Calculations on a Zn atom (neighbours O at 1.95, 1.95, 1.98 and 2.00 Å; nearest metal Zn at 2.93 Å; 4.25 Å from the defect) at an O vacancy (charge +1; the missing O was bonded to 2 Ga and 2 Zn; nearest metals Ga at 1.6 Å, Zn at 1.9 Å, Zn at 2.4 Å, Ga at 2.4 Å and Zn at 3.5 Å) in InGaZnO4 in the amorphous phase with DFT (r2SCAN) (remark: a learned potential made the glass; this form is never the stable one in HSE06) yield a s-orbital spin population in the atom's PAW sphere of 0.002 electrons, an α minus β p-electron population in the atom's PAW sphere of 0.004 electrons and a l = 2 spin population in the atom's PAW augmentation sphere of 0.003 electrons.